Calculations on the band of the antisymmetric C-H stretch of CH3 bonded to C (2 modes per cell) at the reacting site after the step O-H* + (O)2Hf(NEtMe)2* → (O)3Hf(NEtMe)* + HNEtMe (earlier: Hf(NEtMe)4 binds at O-H and loses NEtMe as HNEtMe, then the grafted group loses NEtMe as HNEtMe to another O-H) on amorphous SiO2 with 4.1 OH per nm² (1.5 nm² cell) with PBEsol (remark: such values missed their lab check in r2SCAN+rVV10; one small patch, and a learned potential made the glass; the product may have lower forms) yield an intensity-weighted mean harmonic frequency of 3036 cm-1.